Calculated properties

| Compound | Space group | System | Method | Remark | Result |
|---|---|---|---|---|---|
| HfSiO4 | I41/amd | Al on Si's site next to F on O's site, charge -1, spin 1/2, about Cs symmetry, nucleus: F with 1 Al at 1.74 Å and 2 Hf at 2.23 to 2.35 Å, part of the defect, 2.23 Å from the atom with the most spin | PBEsol on HSE06 geometries | this charge is never the stable one; in a test radical the isotropic part was over 25% off the all-electron value | a_iso(¹⁹F) -12.0 MHz; anisotropic hf coupling A_aniso of ¹⁹F (A∥ = A_iso + 2A_aniso) 13.8 MHz |
| bixbyite In2O3 | Ia-3 | Ga on In's site next to interstitial F, charge 0, spin 1/2, on the In site with 6 O at a mean 2.18 Å, about C1 symmetry, nucleus: F with 2 In at 2.11 to 2.14 Å and 1 O at 2.34 Å, part of the defect, 2.34 Å from the atom with the most spin | HSE06 | in a test radical the isotropic part was over 25% off the all-electron value | a_iso(¹⁹F) 97.9 MHz; anisotropic hf coupling A_aniso of ¹⁹F (A∥ = A_iso + 2A_aniso) 102 MHz |
| θ-Al₂O₃ | - | F_O-F_O associate, charge -1, spin 1/2, on the O site with 3 Al at a mean 1.83 Å and the O site with 3 Al at a mean 1.79 Å, about C1 symmetry, nucleus: F with 2 Al at 1.81 to 1.82 Å, part of the defect, 3.0 Å from the atom with the most spin | DD-PBE0 on HSE06 geometries | - | a_iso(¹⁹F) 32.6 MHz; anisotropic hf coupling A_aniso of ¹⁹F (A∥ = A_iso + 2A_aniso) 6.03 MHz; atomic spin population (Voronoi partitioning) 0.011 electrons |
| HfZrO₄ | Pc | F_O-La_Hf associate, polar orthorhombic phase, Hf and Zr in alternate (001) planes, charge +1, spin 1/2, on the O site with 1 Hf and 2 Zr at a mean 2.11 Å, about C1 symmetry, nucleus: F with 2 Zr at 2.12 to 2.21 Å and 1 La at 2.45 Å, part of the defect, 3.41 Å from the atom with the most spin | r2SCAN on HSE06 geometries | a lower, rearranged state exists; in a test radical the isotropic part was over 25% off the all-electron value | a_iso(¹⁹F) 0.29 MHz; anisotropic hf coupling A_aniso of ¹⁹F (A∥ = A_iso + 2A_aniso) 1.27 MHz |
| monoclinic HfO₂ | - | F_O-Mg_Hf associate, charge 0, spin 1/2, on the O site with 3 Hf at a mean 2.08 Å, about C1 symmetry, nucleus: F with 1 Mg at 2.07 Å and 2 Hf at 2.14 to 2.23 Å, part of the defect, 2.72 Å from the atom with the most spin | HSE06 | this charge is never the stable one; in a test radical the isotropic part was over 25% off the all-electron value | a_iso(¹⁹F) 4.52 MHz; anisotropic hf coupling A_aniso of ¹⁹F (A∥ = A_iso + 2A_aniso) 6.68 MHz |